r²SCAN+rVV10 gives a Ti atom (bonded to 4 I, and to Ru of the surface) of intact adsorbed TiI4 on clean (0001) surface of ruthenium (surface coverage 0.99 nm⁻²) (remark: partly dissociated, with a bond stretched by over 18%; at best metastable, as a reacted form is lower) a shortest Ti–I bond of 2.80 Å, a largest bonded Ti–I distance of 3.12 Å, a d(Ti–Ru_surf) of 2.15 Å and a height z (z = 0 at the top heavy atom of the adsorbate-free surface) of 2.1 Å.